DFT results

tetragonal GaAl<sub>4</sub>P<sub>4</sub>As [I-4] / HSE06 hybrid DFT / formation enthalpy -0.66 eV/atom
rhombohedral MgCdSeTe [R3m] / DFT (PBEsol) / formation enthalpy -0.74 eV/atom
monoclinic platinum vanadium molybdenum telluride (PtVMoTe<sub>6</sub>) [Cm] / HSE06 hybrid DFT (remark: doubtful: it includes the strain energy of another functional's geometry) / formation enthalpy -0.40 eV/atom
URh2Ga2 [#69] / HSE06 hybrid DFT / formation enthalpy -0.91 eV/atom